DFT results

* MgS2 (space group Pa-3, cubic), +2% biaxial strain in (001), no Poisson relaxation: r2SCAN0 theoretical Eg^dir 4.756 eV
* O5Ti4 (space group I4/m, tetragonal): AM05 theoretical Eg 0.0 eV
* Bi4Cs3Mg4Rb (space group I4mm, tetragonal): HSE06 theoretical Eg 1.0 eV
* Ga2AlB3N2P4 (space group Cm), +1.5% biaxial strain in the (001) plane: HSE06 lattice parameter along the a axis 17.67 Å, cell length b 3.345 Å, cell length c 5.770 Å, ρ 3.634 g cm⁻³, average nearest-neighbor distance 1.878 Å, smallest first-neighbour distance of aluminum 2.214 Å
* CaBiS3 (space group C2/m): HSE06 (remark: without LO-TO splitting) highest optical phonon frequency at Γ 453 cm^-1
* Al4CoPt2 (space group R-3m, rhombohedral), +2.4% (0001) biaxial strain: vdW-DF3-opt1 density of states within about 0.2 eV of the Fermi energy 0.211 states/eV per atom, E_strained − E_unstrained 15.66 meV per atom, mean biaxial stress (tension positive) 6.968 GPa
* CaPd2Zr2 (space group I4/mmm, tetragonal): HSE06 (remark: without LO-TO splitting) highest optical phonon frequency at Γ 212 cm^-1
* AsGa3InP3 (space group R3m, rhombohedral), -1.5% biaxial strain in (0001), no Poisson relaxation: r²SCAN (remark: without LO-TO splitting) highest optical phonon frequency at Γ 380 cm^-1